Computed values

wurtzite GaN [P63mc], interstitial Ir, charge 0, spin 1/2, about Cs symmetry, nucleus: Ga with 4 N at 1.91 to 2.06 Å and 1 Ir at 2.43 Å, 2.43 Å from the atom with the most spin, mean of 2 alike by DFT-HSE06 (remark: the sign means little, as η is near 1) → e²qQ/h for ⁶⁹Ga 26.6 MHz, asymmetry parameter of the electric-field-gradient (EFG) tensor 0.91